Computed values

## TcNa2I6 (P-31m)
r²SCAN+rVV10 results
computed E_gap: 1.30 eV